We ran PBEsol on Fe6Al2O [#225] (remark: doubtful: the cell is unstable against strain in DFT) and found that its single-crystal elastic constant C11 is 31.82 GPa, its single-crystal elastic constant C12 is 139.8 GPa and its single-crystal elastic constant C44 is 82.44 GPa.